{"compound": "In11Sb3O24", "space_group": "P1", "method": "r2SCAN shifted to the HSE06 gap", "calculated absorption edge offset above Eg [eV]": 0.51, "E_onset (direct absorption, α = 10/μm) [eV]": 4.08, "α at 589 nm (direct transitions only) [per μm]": 0.00, "ideal solar cell efficiency for a 0.5 μm thick absorber with direct absorption only [%]": 4.0}
{"compound": "CsK2IrO4", "space_group": "I4/mmm", "method": "r²SCAN", "in-plane (ab) electron effective mass [mₑ]": 1.3, "electron effective mass along [001] [mₑ]": 8.8}